Simulation summary

When Li2MnC2O7F [P-1, No. 2] is calculated with r2SCAN+U, the ρ is 2.90 g/cc.

When BaMgSn2Se6 [Pccn, No. 56] (no spin) is calculated with r²SCAN, the ρ is 4.33 g/cc and the crystal binding energy relative to isolated atoms is 3.55 eV/atom.

We ran r2SCAN+U on CuVF4 [P21/c] and found that its ρ is 4.47 g/cc, its formation energy with respect to competing phases is 101 meV/atom and its density of states at the Fermi level is 0.25 per eV per atom.

We ran r²SCAN on Th2ScCPO2 [R3m, No. 160] and found that its ρ is 7.92 g/cc, its formation energy with respect to competing phases is 183 meV/atom and its crystal binding energy relative to isolated atoms is 6.98 eV/atom.

We ran r2SCAN+rVV10 on Fe2Ge [Pbcm, No. 57] and found that its ρ is 8.14 g/cc, its formation energy with respect to competing phases is 105 meV/atom, its crystal binding energy relative to isolated atoms is 4.61 eV/atom and its density of states at the Fermi level is 0.64 per eV per atom.

We ran r²SCAN on CoGaGe [P4/nmm, No. 129] and found that its ρ is 7.85 g/cc, its crystal binding energy relative to isolated atoms is 3.95 eV/atom and its density of states at the Fermi level is 0.297 per eV per atom.

When SrNb2O5 [P2/m, No. 10] is calculated with r²SCAN, the ρ is 5.56 g/cc, the formation energy with respect to competing phases is 21 meV/atom and the density of states at the Fermi level is 0.16 per eV per atom.

When MgSbTe [Pm] is calculated with r2SCAN+rVV10, the ρ is 4.65 g/cc, the formation energy with respect to competing phases is 22 meV/atom, the crystal binding energy relative to isolated atoms is 3.04 eV/atom and the density of states at the Fermi level is 0.03 per eV per atom.

We ran r²SCAN on Nb7Ge3 [P63mc, No. 186] and found that its ρ is 8.22 g/cc, its formation energy with respect to competing phases is 133 meV/atom, its crystal binding energy relative to isolated atoms is 5.99 eV/atom and its density of states at the Fermi level is 0.84 per eV per atom.

When Mn2AlO5(OH) [Pmn21, No. 31] is calculated with r²SCAN, the ρ is 4.67 g/cc, the formation energy with respect to competing phases is 17 meV/atom and the crystal binding energy relative to isolated atoms is 5.13 eV/atom.

We ran r²SCAN on MnPdAl [P4/mmm, No. 123] and found that its ρ is 7.14 g/cc, its formation energy with respect to competing phases is 70 meV/atom, its crystal binding energy relative to isolated atoms is 4.19 eV/atom and its density of states at the Fermi level is 0.33 per eV per atom.

When Sc4ZrN2 [Cmc21, No. 36] is calculated with r²SCAN, the ρ is 4.18 g/cc, the formation energy with respect to competing phases is 137 meV/atom, the crystal binding energy relative to isolated atoms is 5.61 eV/atom and the density of states at the Fermi level is 0.54 per eV per atom.

We ran r²SCAN on pekovite (SrSi2B2O8) and found that its ρ is 3.37 g/cc, its formation energy with respect to competing phases is -13 meV/atom and its crystal binding energy relative to isolated atoms is 6.52 eV/atom.

We ran r2SCAN+rVV10 on Ag2TaNbTe5 [P-1] and found that its ρ is 8.13 g/cc, its formation energy with respect to competing phases is 48 meV/atom, its crystal binding energy relative to isolated atoms is 4.08 eV/atom and its density of states at the Fermi level is 0.43 per eV per atom.

We ran r2SCAN+rVV10 on ScCr3As3 [R3m] and found that its ρ is 5.69 g/cc, its formation energy with respect to competing phases is 147 meV/atom, its crystal binding energy relative to isolated atoms is 4.07 eV/atom and its density of states at the Fermi level is 0.41 per eV per atom.

When NaBi2SbO6 [P21/c, No. 14] (no spin) is calculated with r2SCAN+rVV10, the ρ is 7.58 g/cc and the crystal binding energy relative to isolated atoms is 4.20 eV/atom.

We ran r²SCAN on Mn3Ir [I4/mmm, No. 139] and found that its ρ is 10.65 g/cc, its formation energy with respect to competing phases is 9 meV/atom, its crystal binding energy relative to isolated atoms is 4.56 eV/atom and its density of states at the Fermi level is 0.56 per eV per atom. In experiments on Mn3Ir (L12 (AuCu3 type), Pm-3m), the density is 11070 kg/m³.

We ran r²SCAN on Sr2SbF [Pmmn] and found that its ρ is 4.35 g/cc, its formation energy with respect to competing phases is 74 meV/atom and its crystal binding energy relative to isolated atoms is 4.07 eV/atom.

We ran r²SCAN on Ti2RhCu2Ge2Si2 [Cmce] and found that its ρ is 6.84 g/cc, its formation energy with respect to competing phases is 155 meV/atom, its crystal binding energy relative to isolated atoms is 4.79 eV/atom and its density of states at the Fermi level is 0.50 per eV per atom.

When NiAu2As2 [P21/c, No. 14] is calculated with r2SCAN+rVV10, the ρ is 11.72 g/cc, the formation energy with respect to competing phases is 75 meV/atom, the crystal binding energy relative to isolated atoms is 3.84 eV/atom and the density of states at the Fermi level is 0.29 per eV per atom.

We ran r2SCAN+rVV10 on Si2Bi2Se [P-3, No. 147] and found that its ρ is 6.62 g/cc, its formation energy with respect to competing phases is 74 meV/atom, its crystal binding energy relative to isolated atoms is 3.57 eV/atom and its density of states at the Fermi level is 0.09 per eV per atom.

When Mn2Pd2ZnAl [P4/mmm, No. 123] is calculated with r²SCAN, the ρ is 7.89 g/cc, the formation energy with respect to competing phases is 26 meV/atom, the crystal binding energy relative to isolated atoms is 3.80 eV/atom and the density of states at the Fermi level is 0.35 per eV per atom.

When Mg2Fe2Se5 [C2/m] is calculated with r2SCAN+rVV10, the ρ is 4.44 g/cc, the formation energy with respect to competing phases is 118 meV/atom and the crystal binding energy relative to isolated atoms is 3.74 eV/atom.

When SrLa2CoO6 [P-1, No. 2] is calculated with r2SCAN+U, the ρ is 5.84 g/cc and the formation energy with respect to competing phases is 65 meV/atom.

When GeBO2 [C2, No. 5] is calculated with r²SCAN, the ρ is 3.26 g/cc, the formation energy with respect to competing phases is 120 meV/atom and the crystal binding energy relative to isolated atoms is 5.75 eV/atom.

We ran r2SCAN+rVV10 on BiSc2O5 [Pc, No. 7] and found that its ρ is 6.22 g/cc, its formation energy with respect to competing phases is 49 meV/atom and its crystal binding energy relative to isolated atoms is 5.99 eV/atom.

We ran r2SCAN+rVV10 on K3Au3Bi2 [R-3m, No. 166] and found that its ρ is 7.76 g/cc, its formation energy with respect to competing phases is -19 meV/atom and its crystal binding energy relative to isolated atoms is 2.80 eV/atom.

We ran r2SCAN+U on Be2V(PO4)2 [P21/c, No. 14] and found that its ρ is 3.29 g/cc and its formation energy with respect to competing phases is 65 meV/atom.

When Y2CoVN4 [P21, No. 4] is calculated with r²SCAN, the ρ is 6.19 g/cc, the formation energy with respect to competing phases is 95 meV/atom and the crystal binding energy relative to isolated atoms is 5.83 eV/atom.

When Tl2GeS3 [Cmc21, No. 36] is calculated with r²SCAN, the ρ is 5.40 g/cc, the formation energy with respect to competing phases is 67 meV/atom and the crystal binding energy relative to isolated atoms is 3.26 eV/atom. When Tl2GeS3 (triclinic, P-1) is measured, the density is 5.83 g/cm³ (directly measured density).

When Y2TiSnO6 [R-3, No. 148] is calculated with r2SCAN+rVV10, the ρ is 5.04 g/cc, the formation energy with respect to competing phases is 115 meV/atom and the crystal binding energy relative to isolated atoms is 6.65 eV/atom.

When Al2RhSe5 [Cmcm, No. 63] is calculated with r2SCAN+rVV10, the ρ is 4.67 g/cc, the formation energy with respect to competing phases is 106 meV/atom, the crystal binding energy relative to isolated atoms is 4.07 eV/atom and the density of states at the Fermi level is 0.19 per eV per atom.